Simulation summary

hydrogen interstitial (H_i) in a-In-Ga-Sn-O with In:Ga:Sn = 4:1:1, mean of the values at the individual sites by hybrid DFT (HSE06) (remark: a learned potential made the glass; not checked against measurements; leaves out levels buried in the valence band, so may be too shallow; some of its traps are shallow in r2SCAN, and may ionise in a larger cell) -> filled KS level relative to the conduction band edge, charge state -1, as a hydroxyl next to two trapped electrons -0.68 eV
H at an O vacancy site in amorphous In Ge oxide with In and Ge in the atomic ratio 5:1, 7 sites averaged, 4 In around the site by hybrid DFT (HSE06) (remark: a learned potential made the glass; not checked against measurements; leaves out levels buried in the valence band; some of its traps are shallow in r2SCAN, and may ionise in a larger cell) -> occupied KS defect level relative to the CBM, charge state -1 -0.45 eV
interstitial H in amorphous In-Al-Zn oxide (In:Al:Zn = 3:1:2), mean over sites by DD-PBE0 (remark: a learned potential made the glass; not checked against measurements; leaves out levels buried in the valence band, so may be too shallow; some of its traps are shallow in r2SCAN, and may ionise in a larger cell) -> filled KS level relative to the conduction band edge, charge state -1, as a hydroxyl next to two trapped electrons -1.52 eV
missing oxygen atom in amorphous In-Sn oxide with an In-to-Sn atomic ratio of 9:1, mean of the values at the individual sites by hybrid DFT (HSE06) (remark: a learned potential made the glass; probably too shallow; leaves out levels buried in the valence band, so may be too shallow; some of its traps are shallow in r2SCAN, and may ionise in a larger cell) -> occupied KS defect level relative to the CBM, charge state 0 -0.65 eV
interstitial hydrogen in amorphous indium tungsten oxide (In:W = 5:1), mean of the values at the individual sites by HISS (remark: a learned potential made the glass; not checked against measurements; leaves out levels buried in the valence band, so may be too shallow) -> filled KS level relative to the conduction band edge, charge state -1, as a hydroxyl next to two trapped electrons -1.87 eV
interstitial hydrogen in amorphous indium tungsten oxide (In:W = 14:1), mean of the values at the individual sites by HSE06 (relaxed in HSE06) (remark: a learned potential made the glass; not checked against measurements; leaves out levels buried in the valence band, so may be too shallow; some of its traps are shallow in r2SCAN, and may ionise in a larger cell) -> filled KS level relative to the conduction band edge, charge state -1, as a hydroxyl next to two trapped electrons -0.77 eV
an O vacancy holding one H in amorphous Ga-Sn-Zn oxide (Ga:Sn:Zn = 1:2:4), mean over sites by HISS (remark: a learned potential made the glass; not checked against measurements; leaves out levels buried in the valence band, so may be too shallow; some of its traps are shallow in r2SCAN, and may ionise in a larger cell) -> occupied KS defect level relative to the CBM, charge state -1 -1.72 eV